DFT results

compound & case & theory & remark & O 1s core ionization energy (relative to the vacuum level of the surface with no adsorbate, calibrated using one experimental peak) [eV] & E$_{B}$(O 1s) − E$_{B}$(substrate O 1s) [eV] \\
\hline
α-cristobalite SiO2(101) with 4.9 single silanols per nm² & surface O atom (bonded to Si, and to B of the adsorbate; 0.3 Å below the adsorbate-free surface's top heavy atom) beside the adsorbed product of the step B-O-H* + HfCl4 → B-O-HfCl3* + HCl (earlier: BCl3 binds at O-H and loses Cl as HCl, then H2O replaces the grafted group's Cl with OH, releasing HCl (twice)), coverage 0.61 per nm² & HSE06 ΔSCF on r²SCAN+rVV10 geometries & its lab check passed, but had no case like this; the product may have lower forms & 538.42 & 0.47 \\